LDA run on cubic PbHfO3 (Pm-3m), started as Pm-3m finished: enthalpy of formation = -2.9 eV/atom
GGA-PBE run on hafnium germanate (HfGeO4) (Cmmm) finished: enthalpy of formation = -2.4 eV/atom
PBE+D4 run on In6P2AsSb3 (Pmm2) finished: enthalpy of formation = -0.1 eV/atom
r²SCAN run on Nb4CN3 (Cmmm) finished: enthalpy of formation = -1.1 eV/atom
GGA-PBEsol run on lanthanum orthotantalate (LaTaO4) (P2/c) finished: enthalpy of formation = -3.3 eV/atom
GGA-PBE run on ordered SnS0.5Se1.5 (P-3m1) (remark: doubtful: it includes the strain energy of another functional's geometry) finished: enthalpy of formation = -0.1 eV/atom
PBE+D3(BJ) run on Ga4Al4NP7 (Cm) finished: enthalpy of formation = -0.5 eV/atom
r²SCAN run on Ni3Cu3Sb2 (P-4m2) finished: enthalpy of formation = 0.0 eV/atom
GGA-PBE run on zirconium(IV) oxide (ZrO2) (Pnma) finished: enthalpy of formation = -3.3 eV/atom; vs lab value: ZrO2 (baddeleyite, P21/c): formation enthalpy -1100.6 kJ/mol
GGA-PBE run on PtCu5Sn6 (C2/m) (remark: doubtful: it includes the strain energy of another functional's geometry) finished: enthalpy of formation = 0.0 eV/atom
MACE-MPA-0 (machine-learned potential) run on Ge6O (P-31m) (remark: doubtful: it includes the strain energy of another functional's geometry) finished: enthalpy of formation = 0.1 eV/atom
rev-vdW-DF2 run on MgCdCu2O4 (P4mm) finished: enthalpy of formation = -1.1 eV/atom
SCAN run on K2ZrWO6 (P4/mmm) (remark: doubtful: it includes the strain energy of another functional's geometry) finished: enthalpy of formation = -2.7 eV/atom
PET-OMat-S (machine-learned potential) run on Pt7Ag (Fm-3m) finished: enthalpy of formation = 0.0 eV/atom
GGA-PBEsol run on Mg2BiCl (R3m) finished: enthalpy of formation = -0.6 eV/atom
LDA run on Cu2FCl (P4/mmm) finished: enthalpy of formation = -0.6 eV/atom